Compound & Theory & Remark & Computed electronic band gap of the insulating layer [eV] \\
\hline
a-Ti0.8Hf0.2O1.22N0.52/GaN & dielectric-dependent PBE0 & a learned potential made the glass & 3.378 \\